Simulation summary

Compound, Space group, System, Theory, Result
La2FeZnC, P4/mmm, "Ni substituting for Zn, 1 in 6", GGA-PBEsol, density of states within about 0.4 eV of the Fermi level 0.737 states/eV per atom; spin polarisation near the Fermi level -1.22 %; largest spin moment on one atom 0.596 μB
MgIrP, No. 14, "platinum substitutional on iridium (Pt_Ir), x_Pt = 25%", r2SCAN+rVV10, density of states within about 0.4 eV of the Fermi level 0.233 states/eV per atom